DFT results

Compound; Space group; System; Functional; K0 [GPa]; measured
ordered Sc₀.₅In₀.₅N; P4/mmm; -; DFT (PBE); 177; -
ZrRbCsF₆; P3m1; -; PET-MAD-S 1.6 (machine-learned potential); 27; -
Janus SnSSe; P3m1; -; rev-vdW-DF2; 33; -
SrCoCO2; P4/mmm; -; CHGNet 0.3.0 (machine-learned potential); 147; -
Zn6S3SeTe2; P3m1; -; Stillinger-Weber (force field); 100; -
Si₃N₄ (silicon nitride); Fd3̄m; in the unit cell of Ge₃N₄; PET-OMat-S (machine-learned potential); 112; unstrained Si3N4 (β, P63/m): bulk modulus = 234 GPa (ceramic, hot-pressed, textured)
Ge5SiN8; R-3m; -; DFT (PBEsol); 244; -
NbPbO₃; Pm3̄m; in the unit cell of BaNbO₃; r2SCAN meta-GGA; 170; -
Hg2SeTe; R3m; -; r2SCAN meta-GGA; 44; -
fcc copper; -; -; DFT-LDA; 179; bulk modulus = 140 GPa (cold-drawn)
ordered GeS₀.₅Se₀.₅; P4/mmm; -; DFT (PBEsol); 65; -
GaAlSc₂P₄; P3m1; -; MACE-MPA-0 (machine-learned potential); 67; -